{"compound": "Σ5 (210)[001] symmetric tilt grain boundary in diamond-cubic C", "method": "HSE06", "remark": "not checked against measurements", "ideal work of separation [J/m^2]": 10.06}
{"compound": "baddeleyite-type HfO2", "system": "N dopant on an O site next to interstitial F, charge -1, spin 1/2, on the O site with 3 Hf at a mean 2.08 Å, about C1 symmetry, nucleus: Hf with 6 O at 2.04 to 2.27 Å and 1 N at 2.15 Å, 2.15 Å from the atom with the most spin", "method": "HSE06", "remark": "this charge is never the stable one; the isotropic part lacks core polarization", "smallest-magnitude principal value of the ¹⁷⁷Hf hyperfine tensor [MHz]": -17.7, "hafnium-177 hyperfine interaction tensor eigenvalue with the middle absolute value [MHz]": -17.9, "¹⁷⁷Hf HFC principal value Aii (greatest in magnitude) [MHz]": -19.6}
{"compound": "α-Al2O3", "space_group": "#167", "system": "C dopant on an Al site next to interstitial H, charge +2, C1 symmetry, local vibrational mode: the 6th highest of 6, mostly of atoms other than the defect's H and C", "method": "r²SCAN", "remark": "may depend on the cell's size and k-points", "fraction of the mode's kinetic energy on an O atom 1.29 Å from the defect's C (largest fraction among 3 such atoms)": 0.33, "fraction of the mode's kinetic energy on an O atom 1.29 Å from the defect's C (2nd largest fraction among 3 such atoms)": 0.33, "proportion of the vibrational mode's kinetic energy carried by an O neighbour 1.29 Å away from the C of the defect (3rd greatest share of 3 such neighbours)": 0.33}
{"compound": "gas-phase dissociative ionization e⁻ + Al(vinyl)2 → Al(vinyl)⁺ + C2H3 + 2 e⁻", "method": "ωB97M-V//ωB97X-D3(BJ)", "remark": "not checked against measurements", "reaction threshold energy from thermochemistry at 0 K [eV]": 9.91}
{"compound": "ZnSe", "space_group": "#216", "system": "shear displacement of 1/2[1-10] across the (111) slip plane, on the shuffle plane, slip plane stretched equibiaxially by 2%", "method": "r²SCAN", "modulus of the Burgers vector for this slip [Å]": 4.087}
{"compound": "a-InGaZnO4 (low density, 4.75 g/cc)", "system": "Ga atom (bonded to 4 O at 1.83 to 1.86 Å), defect-free, melt-quenched sample 3", "method": "r²SCAN", "remark": "such values missed their lab check; a learned potential made the glass", "gallium-71 quadrupolar coupling C_Q [MHz]": 15.7, "asymmetry parameter η of the electric field gradient tensor": 0.65}
{"compound": "the reaction RhH(PF3)3* → RhH(PF3)2* + PF3* on Rh(111)", "method": "r2SCAN+rVV10//rev-vdW-DF2", "remark": "this method puts whole depositions too far uphill; a bond is so stretched that an adsorbate may be little more than its pieces; a ligand is bound by another atom than usual; the slab's lower magnetic state isn't used", "ΔEr (each adsorbed species calculated separately) [eV]": -0.74}
{"compound": "near-interface Si dangling-bond defect (three C neighbors) in the polar-face SiO2/4H-SiC stack after substitution of N for the undercoordinated atom", "system": "4H-SiC(0001) Si-face/SiO2, interface no. 1, 0.8 Å on the semiconductor side", "method": "r²SCAN", "remark": "one site in one model; not checked against measurements", "passivation reaction energy (negative if exothermic) exchanging atoms with N2 molecules and Si (Fermi level at mid-gap of 4H-SiC) [eV]": 2.99}
{"compound": "gaseous CrO2I2", "system": "name: diiododioxochromium", "method": "ωB97X-D3(BJ)", "ZPE correction [eV]": 0.250, "lowest harmonic vibrational frequency [cm-1]": 69, "highest normal-mode frequency (harmonic) [cm-1]": 1160}
{"compound": "NbReSi", "space_group": "P-62m", "system": "r2SCAN structure", "method": "LAK", "ballistic-limit conductance per cross-sectional area, current crossing the (0001) plane [×10¹⁵ S/m²]": 0.552, "ballistic-limit conductance per cross-sectional area, current crossing the (10-10) plane [×10¹⁵ S/m²]": 0.294, "ballistic-limit conductance per cross-sectional area, current crossing the (11-20) plane [×10¹⁵ S/m²]": 0.294, "ballistic-limit conductance per cross-sectional area, current crossing the (10-11) plane [×10¹⁵ S/m²]": 0.505}
{"compound": "dried a-SiO2 with strained, exposed Si atoms and 1.4 free OH groups per nm²", "system": "surface Si atom (bonded to 3 O, and to N of the adsorbate; 1.4 Å below the adsorbate-free surface's top heavy atom) beside reacted SiH2(NEt2)2 (split into C4H12NSi (on O) and C4H10N (on Si)), surface coverage 0.69 nm⁻²", "method": "HSE06 ΔSCF on r2SCAN+rVV10 geometries", "remark": "its lab check passed, but had no case like this; one small patch, and a learned potential made the glass; the surface is metastable, as it has a lower form; other products may be lower", "Si 2p3/2 binding energy (referenced to the vacuum level of the adsorbate-free surface, calibrated to one measured line) [eV]": 108.16, "Si 2p3/2 chemical shift referenced to the substrate's own Si 2p3/2 line [eV]": -0.69}
{"compound": "the gas-phase dissociative electron attachment e⁻ + TiBr3 → TiBr2 + Br⁻", "method": "CCSD(T)//ωB97X-D3(BJ)", "remark": "not checked against measurements", "reaction threshold energy from thermochemistry at 0 K [eV]": 0.56}
{"compound": "reaction TiCl4* + AlH2* → AlH2Cl* + TiCl3* on the Al-terminated Al3Ti(110) surface", "method": "r2SCAN+rVV10//rev-vdW-DF2", "remark": "the same calculation in rev-vdW-DF2 missed its lab check; may include the slab's own magnetism", "energy barrier measured from the isolated adsorbed reactants [eV]": 0.30}
{"compound": "AlMo3", "space_group": "#223", "system": "Mo vacancy", "method": "PBEsol + dilute-defect thermodynamics", "remark": "the same calculation in r2SCAN missed its lab check on diffusion in compounds", "E_f^eff (300 °C, stoichiometric) [eV]": 3.26, "effective formation energy at 300 °C with 0.2 at.% excess Al [eV]": 2.92, "effective formation energy at 300 °C with 0.2 at.% excess Mo [eV]": 3.60}
{"compound": "initially bare AlN(10-10), after adsorbing 3.2 HCl per nm²", "system": "0.93 nm² cell", "method": "r2SCAN+rVV10", "mean atoms-in-molecules (AIM) charge by Bader partitioning for added H with N coordination number 1 [e]": 0.40, "d_H-N (avg.), added H bound to 1 N [Å]": 1.024}
{"compound": "hexagonal close-packed Re", "method": "HSE06", "remark": "not checked against measurements; the lattice has imaginary phonons at 295 K in one or more functionals", "ballistic-limit conductance per cross-sectional area, current crossing the (0001) plane [×10¹⁵ S/m²]": 1.48, "ballistic-limit conductance per cross-sectional area, current crossing the (10-10) plane [×10¹⁵ S/m²]": 1.04, "ballistic-limit conductance per cross-sectional area, current crossing the (11-20) plane [×10¹⁵ S/m²]": 1.04, "ballistic-limit conductance per cross-sectional area, current crossing the (10-11) plane [×10¹⁵ S/m²]": 1.15, "direction-averaged specific Sharvin conductance [×10¹⁵ S/m²]": 1.19}
{"compound": "gaseous GaHFCl⁺", "system": "doublet, cation of: chlorofluorohydridogallium", "method": "ωB97X-D3(BJ)", "Ga partial atomic charge (Hirshfeld) [e]": 0.83, "H partial atomic charge (Hirshfeld) [e]": 0.02, "F partial atomic charge (Hirshfeld) [e]": -0.22, "Cl partial atomic charge (Hirshfeld) [e]": 0.37, "Hirshfeld spin population on the Ga atom": 0.02, "Hirshfeld spin population on the H atom": 0.00}
{"compound": "O at an interstitial site in amorphous In-Ga-Zn oxide (In:Ga:Zn = 3:1:1 at. ratio)", "system": "at a site where it rests at charge 0 as a peroxide ion, with O bonded to In at 2.23 Å, In at 2.26 Å, and O bonded to In at 2.08 Å, Ga at 2.14 Å, Fermi level at the conduction band minimum, against ½O2", "method": "r²SCAN", "remark": "a learned potential made the glass; not checked against measurements, and a related check on crystals missed; one site in one model", "E_f (q = 0) [eV]": 0.37, "E_f (q = -2) [eV]": 0.22}
{"compound": "LaSi2", "space_group": "#141", "system": "Si self-interstitial, in an interstitial hole (non-split), lowest formation energy among the sites found", "method": "PBEsol + dilute-defect thermodynamics", "remark": "not checked against measurements", "E_f^eff (300 °C, stoichiometric) [eV]": 2.29, "effective formation energy at 300 °C with 0.2 at.% excess La [eV]": 3.32, "effective formation energy at 300 °C with 0.2 at.% excess Si [eV]": 1.91}
{"compound": "wurtzite ZnO", "space_group": "P63mc", "system": "vacancy of O, charge +2, atom: O with 4 Zn at 1.90 to 2.01 Å, 3.2 Å from the defect", "method": "r2SCAN ΔSCF", "remark": "such values missed their lab check", "O 1s core-level shift (CLS) referenced to the ideal bulk crystal [eV]": 0.99, "initial-state O 1s binding-energy shift with respect to the pristine crystal [eV]": 1.03, "final-state contribution to the O 1s core-level shift relative to the perfect crystal [eV]": -0.04}
{"compound": "O-precovered Ru(0001) (0.25 ML, hcp sites, 2×2)", "system": "surface Ru atom (bonded to 9 Ru, and to O and C of the adsorbate; 1.2 Å below the adsorbate-free surface's top heavy atom; one of 2 alike) beside the adsorbed product of the step Ru(dmbd)(CO)3 → Ru(dmbd)(CO)2* + CO* (dmbd = 2,3-dimethylbutadiene), surface coverage 0.99 nm⁻²", "method": "r2SCAN on r2SCAN+rVV10 geometries", "remark": "the product may have lower forms", "ground-state Bader charge of Ru [e]": 0.18, "Ru Bader charge (core-hole state, incl. hole charge) [e]": -0.13}
{"compound": "WSi2", "space_group": "#139", "system": "boron displaced off-center from the tungsten lattice site", "method": "r²SCAN", "remark": "not checked against measurements", "formation energy relative to the most stable B site in the extreme W-rich limit, where a native defect has zero formation energy [eV]": 8.09, "formation energy relative to the most stable B site in the extreme Si-rich limit, where a native defect has zero formation energy [eV]": 0.00, "formation energy relative to the most stable B site, at the midpoint of the chemical potential range [eV]": 3.96}
{"compound": "In-doped wurtzite GaN with In on 16.7% of cation sites", "system": "stress-free, Ga40In8N48 SQS supercell, one configuration", "method": "HSE06", "remark": "the same calculation in r2SCAN+rVV10 missed its lab check", "ε∞ perpendicular to c": 5.33, "ε∞ (E ∥ c)": 5.48}
{"compound": "TiO2 (anatase, 8 f.u.) with Ti partially replaced by 1 Ga and 1 Ta", "system": "most stable configuration found, cell and ions fully relaxed, P-42m symmetry", "method": "r2SCAN+rVV10", "remark": "not checked against measurements", "ECN of Ga": 5.9, "maximum deviation of gallium from its ideal crystallographic position [Å]": 0.00, "average Ta bond length [Å]": 1.971, "shortest Ta–X bond (X = any bonded atom) [Å]": 1.951, "ECN of Ta": 5.9, "maximum deviation of tantalum from its ideal crystallographic position [Å]": 0.00}
{"compound": "oxygen-vacancy–nitrogen complex near the interface of an amorphous SiO2 film on amorphous InGaZnO4", "system": "6.4 Å into the a-InGaZnO4 from interface 1", "method": "HSE06", "remark": "one site in one model; this method missed its lab check", "isotropic N-14 hyperfine coupling constant of the atom with the largest spin density, charge state 0 [MHz]": 28.5}
{"compound": "surface reaction TiBr3_ads → TiBr2_ads + Br_ads on TiN(100), N/Ti termination", "method": "harmonic transition-state theory on RPBE//rev-vdW-DF2", "log10(kf/s⁻¹) at 200 °C": 4.9, "log10(kf/s⁻¹) at 300 °C": 6.3, "log10(kf/s⁻¹) at 400 °C": 7.2, "log10 kb (s⁻¹ per site, unit coverages) at 300 °C": 9.0}
{"compound": "Pca2₁ Hf0.5Zr0.5O2 with 6.25% Ge on the cation sites", "system": "stress-free, Hf15Zr15Ge2O64 SQS supercell, one configuration", "method": "r2SCAN+rVV10", "crystallographic density [g/cm³]": 8.093, "effective frequency of the polar lattice vibrations [cm-1]": 295}
{"compound": "W", "space_group": "#229", "system": "B(i) diffusion, B2H6/H2 atmosphere at 1 bar per gas, treated as a dilute solid solution with no compound precipitation", "method": "PBEsol + harmonic transition-state theory on rescaled r2SCAN geometries and vibrations", "remark": "the same calculation in r2SCAN missed its lab check on diffusivities", "common logarithm of the permeability coefficient in atoms per metre per second at 100 °C": -22.2, "common logarithm of the permeability coefficient in atoms per metre per second at 400 °C": 0.0, "common logarithm of the permeability coefficient in atoms per metre per second at 800 °C": 10.4}
{"compound": "(110)-oriented ZnF2 surface", "system": "top Zn atom (originally bonded to 5 F) carrying 2 hfac (the surface has 2 F fewer), surface area of 1.65 nm² per cell", "method": "r2SCAN+rVV10", "remark": "a state may be metastable", "Bader charge of the Zn atom [e]": 1.53, "total Bader charge on the ligands [e]": -1.47, "distance the Zn atom is displaced outwards [Å]": 0.29, "shortest Zn–surface bond length [Å]": 2.01, "residual coordination number of the Zn atom to the surface": 4}
{"compound": "a-In–Ga–Zn–O with cation ratio In:Ga:Zn = 4:1:1", "system": "In atom (neighbours O at 2.06, 2.12, 2.15, 2.17 and 2.23 Å; nearest metal In at 3.16 Å; 3.5 Å from the defect) at interstitial H (charge +1; as a hydroxyl; nearest metals In at 2.6 Å, In at 2.6 Å, In at 2.7 Å, In at 3.2 Å and In at 3.5 Å)", "method": "r2SCAN ΔSCF", "remark": "not checked against measurements; a learned potential made the glass; the structure isn't a minimum in HSE06; without the cell's charged background, about 0.2 eV higher per unit of positive charge", "core-electron binding energy shift ΔCEBE of In 3d from the In mean in the defect-free film [eV]": 0.10}
{"compound": "[Ga(H2O)6]³⁺ + C3H4N2 ⇌ [Ga(C3H4N2)(H2O)5]³⁺ + H2O in water", "system": "ligand, in any protonation state: imidazole", "method": "ωB97M-V/SMD//B3LYP-D4 with 12 explicit outer waters plus a DLPNO-CCSD(T) correction found without them", "remark": "the same calculation in ωB97M-V/SMD missed its lab check; the method's mean absolute error on like measurements is 2.3 log units", "log10 of the complex formation constant at 25 °C": 5.1}
{"compound": "Yb-doped antipolar orthorhombic Pbca HfO2 with 12.5% Yb on the cation sites and 3.12% charge-compensating O vacancies on the O sites", "system": "stress-free, Hf28Yb4O62 SQS supercell, one configuration", "method": "r²SCAN", "remark": "not checked against measurements", "energy relative to the polar orthorhombic Pca2_1 phase [meV per formula unit]": -3.8}